Computed values

| compound | space group | system | functional | minimum optical phonon frequency ω_min at the Γ point (imaginary modes negative) [cm⁻¹] |
|---|---|---|---|---|
| ordered AgIn0.5Ga0.5Te2 | I-4 | 2 GPa | HSE | 27.40 |